Simulation summary

P42/mnm MgF2(110) on F-43m AlSb(110) | r²SCAN+rVV10 | work of separation (WoS) 0.365 J/m^2 | smallest cross-interface atomic separation 1.89 Å | interface dipole Δ -0.542 eV
hexagonal La(0001) on cubic ZnS(110) | r²SCAN+rVV10 (remark: this method failed a lab check: work of separation) | work of separation (WoS) 1.78 J/m^2
Ra(110) on FePt(100) | r²SCAN+rVV10 | work of separation (WoS) 2.61 J/m^2 | smallest cross-interface atomic separation 3.01 Å | work function difference (Ra minus FePt) -2.40 eV
BaZnF4(010) on CuGaSe2(101) | r²SCAN+rVV10 | work of separation (WoS) 0.223 J/m^2 | smallest cross-interface atomic separation 2.30 Å | interface dipole Δ -0.295 eV
Nb(110) on CoAl2O4(110) | r²SCAN+rVV10 (remark: this method failed a lab check: work of separation) | work of separation (WoS) 2.37 J/m^2
Fm-3m SrTe(100) on P21/c TaON(100) | r²SCAN+rVV10 | work of separation (WoS) 0.551 J/m^2 | smallest cross-interface atomic separation 2.46 Å | interface dipole Δ -0.829 eV
CsS(101) on BaBiO3(111) | r²SCAN+rVV10 | work of separation (WoS) 0.317 J/m^2 | smallest cross-interface atomic separation 2.83 Å | interface dipole Δ -2.13 eV
cubic ZnS(110) on SrCaSn(100) | r²SCAN+rVV10 | work of separation (WoS) 0.779 J/m^2 | smallest cross-interface atomic separation 2.70 Å | interface dipole Δ 1.79 eV
bcc W(100) on Ta4N5(001) | r²SCAN+rVV10 | work of separation (WoS) 6.18 J/m^2 | smallest cross-interface atomic separation 2.07 Å | work function difference (W minus Ta4N5) 1.83 eV
Rb2PtS2(001) on rhombohedral Al2O3(11-23) | r²SCAN+rVV10 | work of separation (WoS) 0.858 J/m^2 | smallest cross-interface atomic separation 2.44 Å | interface dipole Δ -3.18 eV
I4/mmm In(110) on R-3m Ti8C5(01-15) | r²SCAN+rVV10 | work of separation (WoS) 2.60 J/m^2 | smallest cross-interface atomic separation 2.35 Å | work function difference (In minus Ti8C5) 0.285 eV
I4/mmm Ba2ZrO4(001) on Fm-3m HfO2(111) | r²SCAN+rVV10 | work of separation (WoS) 0.929 J/m^2 | smallest cross-interface atomic separation 1.98 Å | interface dipole Δ -2.68 eV
cubic LaAlO3(100) on AlGaN2(100) [wurtzite (11-20)] | r²SCAN+rVV10 | work of separation (WoS) 3.03 J/m^2 | smallest cross-interface atomic separation 1.84 Å | interface dipole Δ -1.50 eV
WC(10-10) on Cs2ZrCl6(100) | r²SCAN+rVV10 (remark: this method failed a lab check: work of separation) | work of separation (WoS) 0.193 J/m^2
BaSiF6(11-20) on TeO2(101) | r²SCAN+rVV10 | work of separation (WoS) 0.281 J/m^2 | smallest cross-interface atomic separation 2.59 Å | interface dipole Δ 0.166 eV
F-43m AlP(110) on P4mm BaTiO3(110), fit 4 | r²SCAN+rVV10 | work of separation (WoS) 1.20 J/m^2 | smallest cross-interface atomic separation 1.63 Å | interface dipole Δ 0.603 eV
YN(100) on SnO2(100) | r²SCAN+rVV10 | work of separation (WoS) 0.931 J/m^2 | smallest cross-interface atomic separation 2.46 Å | interface dipole Δ -2.26 eV
ZnSe(111)A on Ag2BaSnS4(010) | r²SCAN+rVV10 | work of separation (WoS) 0.819 J/m^2 | smallest cross-interface atomic separation 2.31 Å | interface dipole Δ 0.0789 eV
CuAl(001) on Ca3PN(110) | r²SCAN+rVV10 (remark: this method failed a lab check: work of separation) | work of separation (WoS) 1.90 J/m^2
Cr2O3(01-12) on cubic ZnS(110) | r²SCAN+rVV10 | work of separation (WoS) 0.574 J/m^2 | smallest cross-interface atomic separation 2.05 Å | interface dipole Δ -0.533 eV
Rb2ZnCl4(010) on Sr3BiN(110) | r²SCAN+rVV10 | work of separation (WoS) 0.399 J/m^2 | smallest cross-interface atomic separation 2.99 Å | interface dipole Δ 0.757 eV
Fd-3m PrMg2(110) on Fm-3m Cu(110) | r²SCAN+rVV10 | work of separation (WoS) 2.72 J/m^2 | smallest cross-interface atomic separation 2.52 Å | work function difference (PrMg2 minus Cu) -1.33 eV
R-3m B6O(10-11) on R-3c Ga2O3(10-11), fit 2 | r²SCAN+rVV10 | work of separation (WoS) 3.42 J/m^2 | smallest cross-interface atomic separation 1.40 Å | interface dipole Δ -1.54 eV
Pnma PtSi(100) on I41/a HfGeO4(112) | r²SCAN+rVV10 (remark: this method failed a lab check: work of separation) | work of separation (WoS) 2.07 J/m^2
Pd5B2(100) on Y3Ge4(001) | r²SCAN+rVV10 | work of separation (WoS) 3.07 J/m^2 | smallest cross-interface atomic separation 2.45 Å | work function difference (Pd5B2 minus Y3Ge4) 1.81 eV
tetragonal MoO2(101) on Mg(0001) | r²SCAN+rVV10 | work of separation (WoS) 1.68 J/m^2 | smallest cross-interface atomic separation 1.93 Å
P63/mmc Hf(10-10) on Pnnm PtGe2(101), fit 3 | r²SCAN+rVV10 | work of separation (WoS) 3.99 J/m^2 | smallest cross-interface atomic separation 2.59 Å | work function difference (Hf minus PtGe2) -0.706 eV
TiC(100) on NdCuS2(110) | r²SCAN+rVV10 (remark: this method failed a lab check: work of separation) | work of separation (WoS) 1.00 J/m^2
In6S7(001) on Bi2Te3(0001) | r²SCAN+rVV10 | work of separation (WoS) 0.224 J/m^2 | smallest cross-interface atomic separation 3.44 Å | interface dipole Δ 0.141 eV
TiB(001) on cubic TaN(100) | r²SCAN+rVV10 | work of separation (WoS) 4.83 J/m^2 | smallest cross-interface atomic separation 1.56 Å | work function difference (TiB minus TaN) 0.747 eV
MgAu(111) on Ag2ZnSnS4(001) | r²SCAN+rVV10 (remark: this method failed a lab check: work of separation) | work of separation (WoS) 1.20 J/m^2
Amm2 BaTiO3(100) on Pa-3 RuTe2(100) | r²SCAN+rVV10 | work of separation (WoS) 0.489 J/m^2 | smallest cross-interface atomic separation 2.88 Å | interface dipole Δ 0.292 eV